{"formula": "Hg2SnGeP4", "sg": "#82", "xc": "r²SCAN", "lowest zone-center optical phonon frequency (negative if imaginary) [cm^-1]": 37.64}
{"formula": "HfNbAg", "sg": "#129", "xc": "r²SCAN", "lowest zone-center optical phonon frequency (negative if imaginary) [cm^-1]": 64.73}
{"formula": "Mg2Hg3Se3Te2", "sg": "#160", "case": "+3% (0001) biaxial strain, out-of-plane dimension fixed", "xc": "PET-OMAD-S+D3(BJ) (machine-learned potential)", "lowest zone-center optical phonon frequency (negative if imaginary) [cm^-1]": 16.33}
{"formula": "A15 V3Ir", "sg": "Pm-3n", "case": "+0.75% shear strain between [001] and [110]", "xc": "PET-OMat-S (machine-learned potential)", "lowest zone-center optical phonon frequency (negative if imaginary) [cm^-1]": 130.9}
{"formula": "Ir2Si", "sg": "#189", "xc": "r²SCAN", "lowest zone-center optical phonon frequency (negative if imaginary) [cm^-1]": -66.54}
{"formula": "ZnTeO4", "sg": "#13", "case": "under an applied pressure of 12 GPa", "xc": "GGA-PBEsol", "lowest zone-center optical phonon frequency (negative if imaginary) [cm^-1]": 136.7}
{"formula": "Cs2CaMnBr6", "sg": "#164", "xc": "r²SCAN", "lowest zone-center optical phonon frequency (negative if imaginary) [cm^-1]": 30.36}
{"formula": "KAg2Cu3P2", "sg": "#166", "xc": "r²SCAN", "lowest zone-center optical phonon frequency (negative if imaginary) [cm^-1]": 69.34}